Computed values

At the DFT (r2SCAN) level, the Al-for-W substitution in a metal-insulator-metal structure (W(110) electrodes, amorphous Al₂O₃, 6.2 excess O per nm²) (at interface 1, in the electrode monolayer next to the oxide, with 2 O–defect and 6 W–defect bonds, 8.8×10¹³ cm⁻²) (remark: one site in one model; includes a wider rearrangement of the stack; another form of the defect shifts it differently; only its sign was checked against measurements) shows an electron Schottky barrier shift (positive if the effective work function rises) of 0.66 eV.